Relaxed structures from a DFT study of the reaction Rh(Me-amd)(CO)2* → Rh(Me-amd)(CO)* + CO* on Rh(111) precovered with 11.4 Al per nm²

They can include metastable forms and reference structures, such as a clean host or a free molecule. Learned potentials proposed many of the starting structures, and made any amorphous part.

A slab (Al18Rh100), relaxed in rev-vdW-DF2 with the first 50 atoms held:
118
Lattice="13.4753 0 0 -6.7377 11.67 0 0 0 25" pbc="T T F"
Rh 0 1.556 6
Rh 2.695 1.556 6
Rh 5.39 1.556 6
Rh 8.085 1.556 6
Rh 10.78 1.556 6
Rh -1.347 3.89 6
Rh 1.348 3.89 6
Rh 4.043 3.89 6
Rh 6.738 3.89 6
Rh 9.433 3.89 6
Rh -2.695 6.224 6
Rh 0 6.224 6
Rh 2.695 6.224 6
Rh 5.39 6.224 6
Rh 8.085 6.224 6
Rh -4.043 8.558 6
Rh -1.347 8.558 6
Rh 1.348 8.558 6
Rh 4.043 8.558 6
Rh 6.738 8.558 6
Rh -5.39 10.892 6
Rh -2.695 10.892 6
Rh 0 10.892 6
Rh 2.695 10.892 6
Rh 5.39 10.892 6
Rh 1.348 0.778 8.2
Rh 4.043 0.778 8.2
Rh 6.738 0.778 8.2
Rh 9.433 0.778 8.2
Rh 12.128 0.778 8.2
Rh 0 3.112 8.2
Rh 2.695 3.112 8.2
Rh 5.39 3.112 8.2
Rh 8.085 3.112 8.2
Rh 10.78 3.112 8.2
Rh -1.347 5.446 8.2
Rh 1.348 5.446 8.2
Rh 4.043 5.446 8.2
Rh 6.738 5.446 8.2
Rh 9.433 5.446 8.2
Rh -2.695 7.78 8.2
Rh 0 7.78 8.2
Rh 2.695 7.78 8.2
Rh 5.39 7.78 8.2
Rh 8.085 7.78 8.2
Rh -4.043 10.114 8.2
Rh -1.347 10.114 8.2
Rh 1.348 10.114 8.2
Rh 4.043 10.114 8.2
Rh 6.738 10.114 8.2
Rh -1.356 6.996 10.347
Rh 4.036 11.668 10.345
Rh 0.003 0.001 10.357
Rh 5.39 0.001 10.358
Rh 8.094 0.005 10.361
Rh -1.349 2.34 10.369
Rh 1.347 2.334 10.383
Rh 4.04 2.336 10.362
Rh 6.747 2.337 10.365
Rh 9.427 2.333 10.365
Rh -0.003 4.666 10.362
Rh 2.701 4.674 10.386
Rh 5.397 4.667 10.356
Rh 8.081 4.67 10.368
Rh 10.775 4.674 10.363
Rh 1.347 7.007 10.359
Rh 4.049 7.012 10.36
Rh 6.747 6.997 10.35
Rh 9.434 6.991 10.371
Rh -5.389 9.334 10.351
Rh -2.695 9.333 10.359
Rh 0.009 9.334 10.354
Rh 2.696 9.335 10.382
Rh 5.386 9.339 10.359
Rh -4.042 11.668 10.389
Rh -0.005 1.562 12.604
Rh 5.373 1.562 12.566
Rh 8.073 1.559 12.64
Rh 10.77 1.564 12.579
Rh -1.372 3.889 12.624
Rh 4.051 3.902 12.624
Rh 6.722 3.893 12.631
Rh 9.44 3.892 12.567
Rh -2.69 6.22 12.646
Rh -0.009 6.216 12.564
Rh 5.383 6.219 12.557
Rh 2.701 6.252 12.604
Rh 1.321 8.538 12.617
Rh 4.07 8.547 12.61
Rh -4.048 8.566 12.553
Rh -1.349 8.553 12.567
Rh 6.736 8.565 12.568
Rh -0.009 10.887 12.553
Rh 5.392 10.908 12.56
Rh 2.701 1.559 12.672
Rh 1.33 3.91 12.667
Rh 8.073 6.234 12.703
Rh -5.413 10.877 12.67
Rh -2.681 10.874 12.673
Rh 2.699 10.889 12.665
Al 2.713 9.092 14.547
Al 10.931 0.106 14.564
Al 1.23 0.739 14.633
Al 4.215 0.77 14.625
Al 6.568 2.342 14.582
Al -0.107 3.131 14.618
Al 10.614 3.052 14.574
Al 2.763 3.202 14.643
Al 8.165 4.56 14.589
Al 4.141 5.585 14.579
Al 1.311 5.78 14.596
Al -1.204 7.029 14.56
Al -3.984 7.138 14.597
Al 6.493 7.114 14.578
Al -4.046 9.948 14.616
Al -0.996 9.896 14.587
Al 6.338 9.921 14.602
Al 1.254 11.619 14.58
